First-principles data

Formula  Symmetry  Case  Theory  Principal ¹⁴N hyperfine value (smallest in size) [MHz]  Principal ¹⁴N hyperfine value (middle in size) [MHz]  Principal ¹⁴N hyperfine value (largest in size) [MHz]  Core-polarization part of the isotropic ¹⁴N hyperfine coupling [MHz]
wurtzite AlN  -  platinum atom occupying an aluminum lattice site (Pt<sub>Al</sub>), charge 0, spin 3/2, about C3v symmetry, nucleus: N with 3 Al at 1.87 to 1.88 Å and 1 Pt at 2.09 Å, 2.09 Å from the atom with the most spin, mean of 3 alike  HSE06  4.03  4.68  13.8  -4.72
wurtzite GaN  P63mc  B on Ga's site next to interstitial F, charge 0, spin 1/2, about Cs symmetry, nucleus: N with 4 Ga at 1.90 to 1.96 Å, 2.63 Å from the atom with the most spin, mean of 2 alike  HSE06  5.55  5.68  11.0  -1.43
β-Si<sub>3</sub>N<sub>4</sub>  P6<sub>3</sub>/m  rhodium atom occupying a silicon lattice site (Rh<sub>Si</sub>), charge -1, spin 1, about C1 symmetry, nucleus: N with 2 Si at 1.67 to 1.68 Å and 1 Rh at 1.91 Å, 1.91 Å from the atom with the most spin  HSE06  2.82  7.89  12.7  -4.26